EAM (force field) predicts that an orthorhombic Mo2W(001) slab in Fmmm (6.7 Å film) has a surface energy per unit area of 2.06 J m-2. BLYP gives a tetragonal FeCoBaAs2(100) slab in I-4m2 (7.7 Å film) (remark: doubtful: it includes the strain energy of another functional's geometry) a surface energy per unit area of 0.89 J m-2. PET-MAD-S 1.6 (machine-learned potential) predicts that a trigonal Hg2CdSTe2(11-20) slab in P3m1 (6.8 Å film) has a surface energy per unit area of 0.23 J m-2. PBE predicts that an alpha-gallium(001) slab (9.3 Å film) has a surface energy per unit area of 0.56 J m-2. Experimentally, Ga (Cmce) has a mean surface energy of 0.77 J/m² (293 K).